Calculated properties

Task: estimate the r²SCAN+rVV10 result for Pb3PO2F7 (Pm).
Answer: net moment 0.00 μB/atom

Q: What does r²SCAN+D4 give for (NHCl2)(Cl2) (P-1)?
A: The volume is 22.2 Å³/atom.

Task: estimate the r²SCAN result for MgAgGa (Pnma).
Answer: shear modulus 26.8 GPa and Young's modulus 71 GPa

Q: What does r²SCAN give for NaLuF4 (I41/amd)?
A: The calculated least direct gap is 7.08 eV.